Calculated properties

Within PBEsol on HSE06 bands + SOC, rock-salt MgS is found to have a μ_n (directional avg., T = 300 K) of 138.4 cm²/(V s), a longitudinal electron mobility (parallel to stress, 300 K) of 138.4 cm²/(V s) and a μ_n (⊥ stress, avg., 300 K) of 138.4 cm²/(V s).